Computed values

Compound & Symmetry & Case & Method & Remark & Result \\
\hline
Y2FeGa6 & - & film with its surfaces parallel to the (111) planes, ca. 15 Å thick, in the ordered crystal's own setting & DFT-PBEsol & - & electronic DOS in a window of about ±0.2 eV centered on the Fermi energy 0.483 states/eV per atom; DOS spin polarization near E_F -22.38 %; largest atomic spin magnetic moment 1.910 μB \\
Pd3AuSn2Sb6 & R-3, No. 148 & (0001) surface, thickness t = 3.8 Å & N12 & - & electronic DOS in a window of about ±0.2 eV centered on the Fermi energy 0.427 states/eV per atom \\
TiZn6 & R-3m, No. 166 & - & BEEF-vdW & - & electronic DOS in a window of about ±0.2 eV centered on the Fermi energy 0.480 states/eV per atom \\
Co2AgCu & I4/mmm & (100) surface, 8.9 Å film & DFT (LDA) & doubtful & electronic DOS in a window of about ±0.2 eV centered on the Fermi energy 1.360 states/eV per atom; DOS spin polarization near E_F -77.85 % \\
Ba2Cu3O5 & Immm, No. 71 & (010) surface, thickness t = 7.9 Å & DFT (LDA) & - & electronic DOS in a window of about ±0.2 eV centered on the Fermi energy 0.458 states/eV per atom \\
Ru2Co3 & Immm, No. 71 & (001) surface, thickness t = 12.6 Å & DFT-r2SCAN & - & electronic DOS in a window of about ±0.2 eV centered on the Fermi energy 1.025 states/eV per atom; DOS spin polarization near E_F -37.35 %; largest atomic spin magnetic moment 2.058 μB \\
FePt5 & P4/mmm & - & DFT-PBEsol & - & electronic DOS in a window of about ±0.2 eV centered on the Fermi energy 1.343 states/eV per atom; DOS spin polarization near E_F 6.33 %; largest atomic spin magnetic moment 2.932 μB \\
Ti6CoCu & I4/mmm, No. 139 & (100) surface, thickness t = 4.2 Å & DFT-r2SCAN & - & electronic DOS in a window of about ±0.2 eV centered on the Fermi energy 1.127 states/eV per atom \\